r²SCAN+rVV10 run on monoclinic KZnInCl4 [P21/m, #11] finished: effective mass of electrons = 0.74 mₑ
r²SCAN+rVV10 run on monoclinic K3PuBr7 [Cm, #8] finished: effective mass of electrons = 20.00 mₑ